Simulation summary

| Compound | Space group | Case | Method | Remark | Result |
|---|---|---|---|---|---|
| wurtzite GaN with Zr on 12.5% of the cation sites and compensating vacancies on 4.17% of the cation sites | - | stress-free, one quasi-random Ga40Zr6N48 cell, single domain | HSE | the same calculation in r2SCAN+rVV10 missed its lab check | d33 6.7 pm/V; d31 -2.4 pm/V; d15 -2.8 pm/V; film piezoelectric modulus d33,f under substrate clamping, along c 5.05 pm/V |
| β-Si3N4 | - | magnesium–oxygen defect pair (MgSi–ON), charge 0, spin 1/2, on the N site with 3 Si at a mean 1.74 Å, about C1 symmetry, nucleus: Si with 4 N at 1.73 to 1.74 Å, 3.34 Å from the atom with the most spin | r2SCAN on HSE06 geometries | - | Voronoi spin population of the atom 0.000 electrons |
| bare Rh(111) surface | - | surface Rh atom (bonded to 9 Rh, and to 2 C of the adsorbate; 0.2 Å above the adsorbate-free surface's top heavy atom) beside intact adsorbed dicobalt hexacarbonyl tert-butylacetylene, areal coverage of 1.01 per square nanometer | r2SCAN on r2SCAN+rVV10 geometries | at best metastable, as a reacted form is lower | Bader charge on Rh in the ground state 0.05 e; atoms-in-molecules (AIM) charge on Rh with the core vacancy present and its charge counted -0.06 e |
| Hf(OtBu)4 adsorbed on TiN(111), with a full layer of O in the places of the next N | - | undissociated, 0.68 molecules/nm² | rev-vdW-DF2 | an idealized termination; a bond of the surface opens | shortest O-Ti bond length between adsorbate and surface 2.02 Å |
| pristine W(110) | - | reaction MoOF4 → MoOF3* + F*, 1.13 nm² supercell | RPBE//r2SCAN+rVV10 | r2SCAN+rVV10 missed its lab check on barriers; a lower path may exist; other bonds change too; the adsorbed molecule has a nearly broken bond | activation energy Ea referenced to the adsorbed state 0.08 eV |
| H at the (10-11)[1-210] symmetric tilt grain boundary in hcp Ru | - | segregant areal density 1.52 nm^-2 | GGA-PBEsol | the same calculation in r2SCAN missed its lab check | segregation energy at the most stable site, relative to the most stable site in bulk Ru (negative = bound) -0.07 eV |
| AlN | - | nitrogen antisite on the aluminum site (NAl), charge -1, spin 1/2, about Cs symmetry, nucleus: Al with 4 N at 1.89 to 1.90 Å, 5.89 Å from the atom with the most spin, mean of 2 alike | r2SCAN on HSE06 geometries | - | ²⁷Al CQ 1.77 MHz; Voronoi spin population of the atom 0.001 electrons |
| Nb | Im-3m | self-supporting film (orientation (111), thickness 2.97 nm), 31-layer slab | PBEsol on rescaled r2SCAN geometries | a slightly lower magnetic state may exist | density of states at the Fermi level 1.37 states/(eV atom) |
| hydroxylated α-Al2O3(0001), with 15.3 bridging OH per nm² | - | gain peak (mostly the O-H stretch of hydrogen-bonded OH bonded to two Al and Mo; the lower in wavenumber of 2 such) in the infrared difference spectrum (after less before, reacting groups only, field normal to the surface, 20 cm-1 line width) of the step O-H* + MoOCl4 → O-MoOCl3* + HCl, 1.4 nm² cell | r2SCAN+rVV10 | such values missed their lab check in r2SCAN+rVV10; the product may have lower forms | ω_harm 3439 cm^-1 |
| InGaZnO4 quenched into the amorphous state at 270 K ps⁻¹ | - | O atom (bonded to 2 In, 1 Ga and 1 Zn; 2.64 Å from the defect) at interstitial H (charge +1; as a hydroxyl; nearest metals Zn at 2.6 Å, Ga at 2.7 Å, In at 2.7 Å, Zn at 2.7 Å and Zn at 2.8 Å) | r²SCAN | not checked against measurements; a learned potential made the glass; without the cell's charged background, about 0.2 eV higher per unit of positive charge; with the core hole its sign may differ | initial-state ΔBE(O 1s) vs. the O mean in the defect-free film -0.06 eV; initial-state contribution to the O 1s binding energy shift, referenced to the same atom with no defect present 0.02 eV |
| GaN | - | interstitial iron (Fe_{i}), charge +3, spin 5/2, about C3v symmetry, nucleus: N with 4 Ga at 1.96 to 2.02 Å, 2.53 Å from the atom with the most spin, mean of 3 alike | HSE | - | ¹⁴N Fermi contact hyperfine constant 2.64 MHz; nitrogen-14 anisotropic hyperfine parameter (A∥ − a)/2 1.04 MHz; ¹⁴N nuclear quadrupole coupling constant -0.83 MHz; EFG asymmetry (Vxx − Vyy)/Vzz 0.17; Voronoi spin population of the atom 0.075 electrons; s-orbital spin population in the atom's PAW sphere 0.005 electrons |
| NH2NH adsorbed on Ir(111) precovered with 13.6 F per nm² | - | 1.03 nm² cell | rev-vdW-DF2 | - | Bader net charge Q_ads 0.76 e; ΔΦ_ads -1.65 eV; wavenumber of the stiffest harmonic adsorbate mode 3406 cm^-1 |
| layered hexagonal polymorph of AlN (kept unbuckled) containing 2.08% zinc in its cation sublattice and 2.08% oxygen in its anion sublattice | - | cell and ions relaxed to zero stress, single Al47ZnN47O SQS cell | r²SCAN | not checked against measurements | energy relative to the wurtzite-type (B4) structure 229.5 meV per formula unit |
| diamond cubic Si | Fd-3m | interstitial N, charge +1, atom: N with 3 Si at 1.70 to 1.78 Å, part of the defect | r2SCAN ΔSCF | such values missed their lab check; one k-point can split like atoms by about 0.3 eV | N 1s core-level shift with respect to N_Si in the -1 charge state 0.59 eV; initial-state term of ΔEB(N 1s) (reference: N on the Si site, defect charge -1) 0.28 eV; final-state contribution to the N 1s core-level shift relative to N on the Si site in charge state -1 0.31 eV |
| the gas-phase ion-pair formation e⁻ + Cu(NMe2)2 → Cu(NMe2)⁺ + NMe2⁻ + e⁻ | - | - | PBE0-D3(BJ)//ωB97X-D3(BJ) | not checked against measurements; a structure keeps a stray imaginary mode | thermochemical threshold at 0 K 8.91 eV |
| first transition state in the aqueous cleavage of the Si-H bond of Si(OSiH3)3-H (a cluster model of silicon's native oxide) by H3PO4 | - | 3 further explicit waters, etchant at 1 mol/L, associative path; at this point: Si-O forms and H transfer | ωB97M-V/SMD//B3LYP-D4 | - | bond order (Wiberg) of the Si–H linkage to the departing fragment 0.83; partial charge on the central Si from IAO population analysis 1.61 e; IAO atomic charge on the departing H atom -0.21 e; forming-bond Si–O Wiberg index 0.37 |
| zinc-blende GaAs | F-43m | Rh on Ga's site, with the pure elements as reservoirs | r2SCAN with HSE06 band edges | not checked against measurements | E_form (EF at midgap) 1.91 eV; equilibrium charge state for a mid-gap Fermi level 0.00 e |
| O-vacancy defect near the interface of an amorphous SiO2 film on amorphous InGaZnO4 (model #2) | - | layer: amorphous InGaZnO4, distance from interface 1: 1.2 Å, bonded atoms: 1 In + 2 Zn, Fermi level: VBM of a-InGaZnO4, reference: O2 molecules | HISS | one site in one model; not checked against measurements | E^f (q = +1) 1.40 eV; E^f (q = 0) 4.06 eV |
| beta-Ga2O3 | C2/m | gallium–oxygen divacancy (VGa–VO), charge 0, spin 1/2, on the Ga site with 4 O at a mean 1.84 Å and the O site with 3 Ga at a mean 1.91 Å, about Cs symmetry, nucleus: Ga with 4 O at 1.82 to 1.87 Å, 4.29 Å from the atom with the most spin | r2SCAN on HSE06 geometries | - | e²qQ/h for ⁶⁹Ga 15.6 MHz; Voronoi spin population of the atom 0.000 electrons |
| N on O's site in amorphous Ga-Zn oxide (Ga:Zn = 2:1) | - | at an O site originally bonded to Ga at 1.83 Å, Ga at 1.94 Å, Zn at 2.09 Å | r²SCAN | a learned potential made the glass; not checked against measurements, and a related check on crystals missed; a single hole may be bound too weakly; one site in one model; includes a lasting rearrangement of the glass | effective Hubbard correlation energy U of the defect 0.59 eV |
| wurtzite Al0.75Sc0.25N alloyed with Ca and Hf at 4.17% and 4.17% of the cation sites, respectively | - | cell and ions relaxed to zero stress, single Al32Sc12Hf2Ca2N48 SQS cell | r²SCAN | - | low-frequency dielectric constant for E ⊥ c, clamped cell 9.52; κ33 (static, fixed strain) 12.90 |
| Ti + NH2 dissociation channel of the isolated Ti(NH2) molecule | - | - | CCSD(T)//ωB97X-D3(BJ) | not checked against measurements; a ground state's spin is unsure | D_0 3.26 eV |
| Hf0.5Zr0.5O2 (polar orthorhombic, Pca2_1) co-doped with Ga on 3.12% and Sc on 3.12% of cation sites, with charge-compensating vacancies on 1.56% of the O sublattice | - | no applied stress, one quasirandom Hf15Zr15GaScO63 supercell, single-domain homogeneous reversal by way of the T phase (P4_2/nmc) | r2SCAN+rVV10 | - | mean anion travel with respect to the cation sublattice 0.519 Å; anion effective charge Z_eff averaged over its displacement -1.96 e |
| a shorted capacitor of tetragonal (P4mm) PbTiO3 (001) between Ir-ended IrAl(001) electrodes | - | 17 cation planes thick, ending in PbO, CsCl-type IrAl strained to fit the film, abrupt single-domain model, planes counted from the interface that the polarization points away from | r2SCAN+rVV10 | not checked against measurements; the electrode is strained by up to 8.3% | local cation–anion polar displacement normal to the interface at cation plane 7 0.48 Å; local cation–anion polar displacement normal to the interface at cation plane 8 0.34 Å; local cation–anion polar displacement normal to the interface at cation plane 9 0.48 Å; local cation–anion polar displacement normal to the interface at cation plane 10 0.34 Å; local cation–anion polar displacement normal to the interface at cation plane 11 0.48 Å; local cation–anion polar displacement normal to the interface at cation plane 12 0.34 Å |
| gaseous CHF2Cl | - | name: chlorodifluoromethane | binary-encounter-Bethe (BEB) theory on Hartree-Fock orbitals with an ωB97M-V threshold | not checked against measurements | total cross section for ionization by electron impact at 200 eV 5.65 Å²; total cross section for ionization by electron impact at 500 eV 3.57 Å²; total cross section for ionization by electron impact at 1000 eV 2.23 Å² |
| gaseous GaH3(SMe2) | - | name: (dimethyl sulfide)trihydridogallium | ωB97M-V//ωB97X-D3(BJ) | DFT may falsely share the charge between the ion's pieces | ΔE for relaxation of the cation from the neutral geometry to a weakly bound fragment complex -1.14 eV |
| O_i in a-In-Ga-O (In:Ga = 1:1) | - | site with a peroxide configuration at q = 0, O–Ga = 1.90 Å and O–In = 2.43 Å on one O, O–In = 2.12 and 2.14 Å on the other | HSE | a learned potential made the glass; not checked against measurements, and a related check on crystals missed; the RPA puts such levels lower in energy; one site in one model | charge-state transition level (0/2-) under the CBM 0.73 eV |
| α-cristobalite SiO2(101) slab bearing 4.9 single silanols (≡Si-OH) per square nanometer of surface | - | band of the skeletal bend at C bonded to Mo and O (mixed with the skeletal bend at Mo bonded to five C and O; the highest in wavenumber of 4 such; 2 modes per cell) at the reacting site after the step Mo(CO)6 → Mo(CO)5* + CO, cell area 1.6 nm² | GGA-PBEsol | such values missed their lab check in r2SCAN+rVV10; the product may have lower forms | intensity-weighted harmonic frequency ΣI_iω_i/ΣI_i 602 cm^-1 |
| ligand exchange [WO2(OH)2(H2O)2] + C3H4O4 → [WO2(C3H3O4)(OH)(H2O)] + 2 H2O in water | - | ligand, in any protonation state: malonate | LC-ωPBE-D3(BJ)/SMD//B3LYP-D4 with no outer waters | not checked against measurements, and ωB97M-V/SMD's mean absolute error on binding constants is 8.1 log units | common logarithm of the reaction equilibrium constant at 25 °C 2.2 |
| a-In–Ga–Zn–O with cation ratio In:Ga:Zn = 1:1:4 | - | O atom (bonded to 2 In and 1 Ga; 3.54 Å from the defect) at interstitial H (charge -1; as a hydroxyl; nearest metals In at 2.4 Å, Zn at 2.5 Å, In at 2.6 Å, Zn at 2.6 Å and Ga at 3.5 Å) | r²SCAN | such values missed their lab check; a learned potential made the glass; it may ionize in a larger cell; metals trap two of the electrons, and in HSE06 such forms are almost never as stable as charge +1 | C_Q(¹⁷O) 4.28 MHz; electric-field-gradient (EFG) asymmetry η 0.76 |
| a free-standing (011) film of 8 cation layers cut from polar orthorhombic (Pca21) Hf0.5Zr0.5O2 | - | polar axis c, Hf and Zr in alternate planes, with 2 × (F⁻ added on the positive face and O replaced by F on the negative face) per 37 Å² cell, faces named by its polarization as cut | r2SCAN+rVV10 | not checked against measurements; the film left that phase as it relaxed, and what it became depends on the search | ECN of cation layer 1 from the P+ surface 5.5; ECN of cation layer 2 from the P+ surface 6.7; ECN of cation layer 3 from the P+ surface 6.5; ECN of cation layer 4 from the P+ surface 6.9; ECN of cation layer 5 from the P+ surface 6.8; ECN of cation layer 6 from the P+ surface 6.5 |
| the reaction SiF* → F* + Si* on Ru/Si-terminated CsCl-type RuSi(110) | - | - | RPBE//rev-vdW-DF2 | - | energy barrier for the surface reaction from the adsorbed initial state 1.15 eV |